O vacancy with added H near the amorphous Al$_2$O$_3$/amorphous SiO$_2$ interface, 2.1 Å into the a-Al$_2$O$_3$ from interface 1 / r2SCAN (remark: one site in one model; the defect moves or rebonds away from this site; includes a wider rearrangement of the stack; not checked against measurements) / E$_{bind}$ (> 0 if bound) relative to interstitial H 2.1 Å into amorphous Al$_2$O$_3$, E$_F$ at CBM (a-Al$_2$O$_3$): 0.79 eV